DFT results

1. rock-salt BaO, biaxial ε∥ = -2.4%, (001) plane: LDA lowest optical phonon frequency at Γ (imaginary shown as negative) -90.45 1/cm, average high-frequency dielectric constant 4.340, zero-frequency electronic refractive index (directional average) 2.083, signed birefringence (nε − nω) -0.029; vs lab value: unstrained BaO (rock-salt, Fm-3m): refractive index = 1.98 (at 589 nm); unstrained BaO (rocksalt, Fm-3m): electronic permittivity = 3.83
2. brownmillerite Sr₂In₂O₅ (space group Ima2), [001] axis strained uniaxially by -1%: PBEsol lowest optical phonon frequency at Γ (imaginary shown as negative) 65.76 1/cm
3. NaGaSTe (space group P-3m1): HSE06+D3(BJ) lowest optical phonon frequency at Γ (imaginary shown as negative) -34.27 1/cm
4. triclinic C₂INO (space group P1̄), pressurized to 8 GPa: PET-OMat-S+D3(BJ) (machine-learned potential) lowest optical phonon frequency at Γ (imaginary shown as negative) 74.95 1/cm
5. rhombohedral ordered Ga₀.₈Al₀.₂N (space group R3m): PBEsol lowest optical phonon frequency at Γ (imaginary shown as negative) 87.85 1/cm
6. ZrSnTe4 (space group P2/m): r²SCAN+D3(BJ) lowest optical phonon frequency at Γ (imaginary shown as negative) 30.33 1/cm
7. tetragonal LaCu₂P₂ (space group I4/mmm): PBEsol lowest optical phonon frequency at Γ (imaginary shown as negative) 108.1 1/cm, ρph(300 K) in the ab plane 40.86 μΩ cm, 300 K lattice-scattering resistivity along c 20.05 μΩ cm, electron-phonon coupling parameter 0.508, electron mean free path at room temperature 5.661 nm
8. cubic MgRuIrAl (space group F4̄3m): PET-OMat-S (machine-learned potential) lowest optical phonon frequency at Γ (imaginary shown as negative) 121.8 1/cm
9. cubic MgHfNi₂ (space group Fm3̄m): PBEsol lowest optical phonon frequency at Γ (imaginary shown as negative) 136.7 1/cm
10. LaPdSi (space group I41md), +1.5% uniaxial strain along [110]: PBEsol lowest optical phonon frequency at Γ (imaginary shown as negative) 71.35 1/cm
11. MgSbTe2Br (space group C2/m), on the lattice of MgSbSe2Br: PET-OMat-S (machine-learned potential) lowest optical phonon frequency at Γ (imaginary shown as negative) 30.20 1/cm
12. orthorhombic AtI₃ (space group Cmc2₁): rVV10 lowest optical phonon frequency at Γ (imaginary shown as negative) 22.86 1/cm